Simulation summary

crystal; case; theory; remark; Gibbs free energy barrier at 25 °C (largest rise from the reactants or any preceding minimum) [kJ mol⁻¹]; log10 of the Eyring rate constant per bond (s⁻¹) at 25 °C and 1 M etchant
breaking of the Sn-O bond in a cluster model of SnO2, Sn(OH)3-OSn(OH)3, on reaction with HF2⁻ in the aqueous phase; 1 further explicit water, etchant at 1 mol/L, a path on which the metal first binds the new group; ωB97M-V/SMD//B3LYP-D4; "this method missed its lab check; the metal has fewer neighbors than in many solids, so may react far more easily than its film; the metal may hold too few waters; with so few waters the separated reactants lie too high, so the etchant seems too reactive; ωB97M-V's barriers on metals are below measured ones; forms with a further bridge, which can be much lower, were left out"; 45.1; 4.9
the aqueous cleavage of the Si-C bond of Si(OH)2F-CH3 (a cluster model of a low-k organosilicate) by HF2⁻; 3 further explicit waters, etchant at 1 mol/L, direct path with no adduct; LC-ωPBE-D3(BJ)/SMD//B3LYP-D4; this method missed its lab check; 150.1; -13.5
aqueous Si-O scission with H3PO4 as the etching species (Si(OSiH3)2(OH)-OSiH3 cluster for SiO2); explicit solvation by 3 further H2O, 1 mol dm⁻³ etchant, by an associative mechanism; LC-ωPBE-D3(BJ)/SMD//B3LYP-D4; this method missed its lab check; 75.0; -0.3
the aqueous cleavage of the Si-O bond of Si(OH)3-OSi(OH)3 (a cluster model of SiO2) by acid hydrolysis with H3O⁺; 4 further explicit waters, etchant at 1 mol/L, associative path; r²SCAN-D4/SMD//B3LYP-D4; "this method missed its lab check; probably too high, as the hydronium must stay beside the bond"; 76.9; -0.7